Calculations on aluminium sulfide [R$\bar{3}$c] ((0001) plane strained biaxially by -1.5%) with DFT (PBE) yield an elastic strain energy of 5.430 meV per atom and an average in-plane stress (σ$_{xx}$ + σ$_{yy}$)/2 (tensile > 0) of -3.318 GPa.

With r2SCAN meta-GGA, we obtain for NbRuRhCo [Pmmm] (+4.5% biaxial strain in the (001) plane) a DOS within ~0.2 eV of E$_{F}$ of 0.946 states/eV per atom and an average Fermi velocity of 3.731 10⁵ m/s.